DFT results

Formula  Space group  System  Theory  Remark  Result
PaYO4  I4_1/amd  neutral Li_i center, calculated in a cell of 24 atoms  GGA-PBEsol  doubtful: the moment doesn't fit the electron count, so bands are partly filled on this k-mesh  total magnetic moment per cell 0.642 μ_B; largest single-site spin moment (m_max) 0.128 μ_B
WSSe  -  N substituting for S in a sheet, 1 in 12  GGA-PBEsol  -  total magnetic moment per cell 1 μ_B; largest single-site spin moment (m_max) 0.202 μ_B
HgRbF3  Pm-3m  -  GGA-PBE  -  B_0 50 GPa
Pb2SeTe  Pmc2_1  (110) facet, 15.9 Å thick  GGA-PBE  -  VBM depth below vacuum 4.5 eV
Bi3Sb3Se4Te5  -  neutral Se_Te center (site 5 of 5) in a sheet, calculated in a cell of 30 atoms  LAK  -  calculated maximum gap around the Fermi energy 1.056 eV; calculated HOMO-LUMO energy gap ΔE_HL 1.056 eV
baddeleyite-type NbNO  -  (010) facet, 7.5 Å thick  vdW-DF-cx  doubtful: it includes the strain energy of another functional's geometry  surface energy σ 3.2 J m⁻²
Si5C4Ge  Cm  neutral V_C center (site 2 of 2), pure-element reservoirs, 30-atom supercell  GGA-PBEsol  doubtful: it includes the strain energy of another functional's geometry  energy of formation 3.2 eV
rhombohedral barium metatitanate  R3m  vanadium-for-titanium substitution, biaxial ε_∥ = +1% on (0001), doping level 1/7  GGA-PBEsol  -  lattice parameter a 5.706 Å; unit-cell parameter c 6.890 Å; mean distance between the dopant and its 3 nearest neighbours 1.857 Å; atomic volume change ΔΩ/Ω_0 -0.473 %
2H-calcium digermanide  -  (10-10) facet, 6.9 Å thick  GGA-PBEsol  -  mean distance to the closest neighbouring atom 2.699 Å; height difference between the highest and lowest nuclei in the film 8.312 Å; smallest interatomic separation 2.466 Å
ditantalum pentoxide  Cmmm  (010) facet, 13.0 Å thick  r2SCAN meta-GGA  -  surface energy σ 0.8 J m⁻²
Ni3LiNa2O6  P-1  (001) facet, 6.2 Å thick  GGA-PBE  doubtful: it includes the strain energy of another functional's geometry  surface energy σ 0.4 J m⁻²
NbSeSBr2  C2/m  atomically thin sheet, 1-layer  r2SCAN meta-GGA  -  VBM depth below vacuum 5.8 eV
FeNiB2  Amm2  (010) surface, 4.4 Å film  GGA-PBE  -  surface energy σ 2.9 J m⁻²
GaInSTe  Pmn2_1  (100) facet, 6.1 Å thick  GGA-PBEsol  -  EA 4.8 eV
ferroelectric orthorhombic zirconium(IV) oxide  -  (100) facet, 7.9 Å thick  DFT-LDA  -  VBM depth below vacuum 7.7 eV
indium monoarsenide  P3m1  neutral V_In center, 36-atom simulation cell, +2% equibiaxial strain parallel to (0001)  HSE06 hybrid DFT  -  total magnetic moment per cell 3 μ_B; largest single-site spin moment (m_max) 0.248 μ_B
SnPb2S2Te  P3m1  -  PET-MAD-S 1.6 (machine-learned potential)  -  B_0 49 GPa
GeSi3O8  Immm  Sb substituting for Ge, 1 in 4  GGA-PBE  doubtful  energy of substitution 4.2 eV
ZrHfBa2O6  P4/mmm  -  GGA-PBEsol  -  lattice parameter a 5.901 Å; unit-cell parameter c 4.172 Å; D_calc 7.319 g/cm³; mean distance to the closest neighbouring atom 2.253 Å; avg. distance from Ba to its 12 NNs 2.950 Å
Pb3STe2  I4/mmm  neutral Pb vacancy (next to 4 S and 2 Te), 30-atom cell, from the pure elements  SevenNet-l3i5 (machine-learned potential)  -  energy of formation 0.5 eV
Mo4Ti3ZrSi8  C2  neutral Ti_Mo center (next to 6 Si), calculated in a cell of 32 atoms  GGA-PBE  -  density of states within about 0.4 eV of the Fermi energy 0.640 states/eV per atom
AlYLiSi2  Imm2  (100) facet, 8.1 Å thick  GGA-PBE  -  mean distance to the closest neighbouring atom 2.607 Å; height difference between the highest and lowest nuclei in the film 6.446 Å; smallest interatomic separation 2.337 Å
gallium monoarsenide  -  (110) thin film, t ≈ 10 Å, outermost As atoms replaced with N  GGA-PBEsol  -  E_vac − E_F 4.8 eV
WZr2HfO8  P-4m2  -  PET-OMat-S (machine-learned potential)  -  atomic volume 11 A^3/atom